## rhombohedral Na4La3CeS8 in R-3m
r²SCAN+rVV10 results
rms atomic displacement of sodium per Cartesian direction at 298 K: 0.140 angstrom
rms atomic displacement of lanthanum per Cartesian direction at 298 K: 0.092 angstrom
rms atomic displacement of cerium per Cartesian direction at 298 K: 0.091 angstrom
rms atomic displacement of sulfur per Cartesian direction at 298 K: 0.099 angstrom